Computed values

- Hf₂CBi [P6₃/mmc]: r2SCAN ω_log (r2SCAN) 11.4 meV, r2SCAN London penetration depth λL in the clean limit 43 nm, ξ_clean (r²SCAN) 614 nm, relative spread of the superconducting gap Δk across the Fermi surface in r2SCAN 65 %, r2SCAN product λ⟨ω²⟩ of EPC constant and mean square phonon frequency 256 meV²